Computed values

Task: estimate the r2SCAN meta-GGA result for Fe2Pd2Pt (I4/mmm).
Answer: calculated band-gap energy 0.0 eV